Computed values

| Formula | Symmetry | Functional | Conduction-band effective mass [m0] |
|---|---|---|---|
| rhombohedral RuCaO3 | No. 148 | r²SCAN | 16.00 |
| Ag3(PO4)2 | P21/c | r²SCAN | 2.30 |
| Cu2CdSiTeSe3 | Cm | r²SCAN | 0.12 |
| trigonal VBiTlCl6 | No. 163 | r2SCAN+U+rVV10 | 2.70 |
| monoclinic MnTlFrCl4 | No. 11 | r2SCAN+U+rVV10 | 0.90 |
| monoclinic PuPb3Na2Se6 | No. 12 | r2SCAN+rVV10 | 6.10 |
| orthorhombic Cs2H2Cl3F | No. 42 | r2SCAN+rVV10 | 0.49 |
| tetragonal SnCs2I5Br | No. 107 | r2SCAN+rVV10 | 0.25 |
| MgAl2S4 | R-3m | r2SCAN+rVV10 | 0.48 |
| SrSeO3 | Pnma | r²SCAN | 2.80 |
| monoclinic InTlRbCl3 | No. 12 | r2SCAN+rVV10 | 1.40 |
| rhombohedral TbNd3K4Se8 | No. 166 | r2SCAN+rVV10 | 0.61 |
| tetragonal VK2RbO4 | No. 121 | r²SCAN | 2.80 |
| monoclinic Nb2Mn4O9 | No. 9 | r2SCAN+U | 9.20 |
| monoclinic TcPb2F8 | No. 12 | r²SCAN | 22.00 |
| barite-type CaSO4 | Pnma | r²SCAN | 0.81 |
| cubic ThK2TeO6 | No. 225 | r²SCAN | 0.67 |
| Cs2SrH4 | I4/mmm | r2SCAN+rVV10 | 0.72 |
| monoclinic WMn2O5 | No. 15 | r2SCAN+U | 1.70 |
| MgSb2H4F16 | P-1 | r2SCAN+rVV10 | 0.93 |
| NaCaTmBr6 | P-31c | r2SCAN+rVV10 | 1.40 |
| orthorhombic Li6H4O | No. 63 | r²SCAN | 0.75 |
| KTl3Mo2O8 | P-3m1 | r²SCAN | 1.70 |
| Tl2PbSiTe4 | I-42m | r2SCAN+rVV10 | 0.52 |